Mo2Y2O7 in Fd-3m
functional: DFT-PBEsol
DOS near E_F (about ±0.4 eV): 0.309 states/eV per atom
spin polarization around the Fermi energy: 81.72 %
largest single-site spin moment (m_max): 1.246 μ_B